Computed values

BEEF-vdW predicts that Pt2Ni9Ge [P4/mmm] has a net magnetization of 0.3 μB per atom.
r²SCAN predicts that Sr3Ir2CrO9 [Cmcm] has a net magnetization of 0.1 μB per atom.